First-principles data

[PET-OMat-S (machine-learned potential)] RuPd3 (Pm-3m): ΔHf = 0.20 eV/atom
[DFT-r2SCAN] Pb4CdSnS6 (P-3m1): ΔHf = -0.64 eV/atom
[optB86b-vdW] Ba₄PN (P2/m, #10) (remark: doubtful: it includes the strain energy of another functional's geometry): ΔHf = -0.68 eV/atom
[DFT-HSE06] CdSr₂S₃ (Immm, #71): ΔHf = -1.70 eV/atom
[rVV10] KrCl₂ (P4₂/mnm, #136): ΔHf = -0.08 eV/atom
[rev-vdW-DF2] Zr3Se4Te2 (P-3m1): ΔHf = -1.26 eV/atom
[PET-OMat-S (machine-learned potential)] MgCa₅ (P4/mmm, #123): ΔHf = -0.02 eV/atom
[DFT-PBEsol] TiO2 (I4/mmm): ΔHf = -3.02 eV/atom [measured: TiO2 (phase not stated): formation enthalpy = -944.7 kJ/mol (298 K)]
[DFT-HSE06] AgBiS2 (P-4m2): ΔHf = -0.15 eV/atom [measured: AgBiS2 (phase not stated): formation enthalpy = -118.6 kJ/mol (298 K, EMF)]
[DFT-PBEsol] Cd₄Hg₂SeTe₅ (P3m1, #156): ΔHf = -0.31 eV/atom
[DFT-HSE06] Cd₃BeTe₄ (I4̄2m, #121): ΔHf = -0.54 eV/atom
[DFT (LDA)] GaAuS₂ (I4̄2d, #122): ΔHf = -0.45 eV/atom
[AM05] Al₅W (R3̄c, #167) (remark: doubtful: it includes the strain energy of another functional's geometry): ΔHf = -0.14 eV/atom
[vdW-DF3-opt1] AuScS₂ (R3m, #160): ΔHf = -1.23 eV/atom
[DFT-r2SCAN] zircon-type VLuO₄: ΔHf = -3.25 eV/atom
[TM] BiCoMgK₃O₆ (C2, #5) (remark: doubtful: it includes the strain energy of another functional's geometry): ΔHf = -1.52 eV/atom
[DFT-HSE06] Ni₄PdCo (F4̄3m, #216) (remark: doubtful): ΔHf = -0.04 eV/atom
[DFT-r2SCAN] CdNaSb (P6₃/mmc, #194): ΔHf = -0.38 eV/atom
[DFT-HSE06] MgPd2Ga (Fm-3m) (remark: doubtful: it includes the strain energy of another functional's geometry): ΔHf = -0.87 eV/atom
[vdW-DF2] CuLiS (P6₃/mmc, #194): ΔHf = -0.83 eV/atom
[DFT-HSE06] Al₂GaBP₄ (R3m, #160) (remark: doubtful: it includes the strain energy of another functional's geometry): ΔHf = -0.40 eV/atom
[MS-B86bl] RuCuGa (P4/nmm): ΔHf = -0.14 eV/atom
[PBEsol+D3] LiNaTe (P6̄2m, #189) (remark: doubtful: it includes the strain energy of another functional's geometry): ΔHf = -0.99 eV/atom
[DFT (LDA)] InMnAgSe₃ (P1, #1) (remark: doubtful: it includes the strain energy of another functional's geometry): ΔHf = -0.22 eV/atom